Calculated properties

Crystal, Symmetry, System, Functional, Remark, Result
amorphous In-Ga-O with In:Ga = 3:1, -, "In atom (bonded to 5 O; 2.50 Å from the defect) at interstitial H (charge +1; as a hydroxyl; nearest metals In at 2.5 Å, In at 2.7 Å, In at 2.7 Å, Ga at 2.8 Å and Ga at 2.9 Å)", LAK on r²SCAN geometries, "such values missed their lab check, which had only other elements; a learned potential made the glass; includes a lasting rearrangement of the glass", quadrupole coupling constant C_Q of ¹¹⁵In -268 MHz
Ir(111) with 8.8×10¹⁴ O/cm² on its terrace, -, "etch step *IrO + *O → IrO2(g) (the Ir is an adatom, and takes O from the terrace), 1.02 nm² supercell", RPBE//r²SCAN+rVV10, not checked against measurements; the open-shell product is less sure, reaction energy to the separated products 0.72 eV
the gas-phase dissociative ionization e⁻ + RuH(CO) → RuH + CO⁺ + 2 e⁻, -, -, PBE0-D3(BJ)//ωB97X-D3(BJ), not checked against measurements, thermochemical reaction threshold ΔE(0 K) 16.24 eV
4H-SiC, P63mc, "F on C's site next to Ga on Si's site, 4H polytype, charge 0, Cs symmetry, atom: the defect's F, with 1 Si and 1 Ga as neighbours", r2SCAN, -, on-site force constant along the stiffest axis (all other atoms fixed) 24.1 eV/Å²; on-site force constant along the intermediate principal axis (all other atoms fixed) 5.62 eV/Å²; lowest eigenvalue of the single-atom Hessian (all other atoms frozen) 3.41 eV/Å²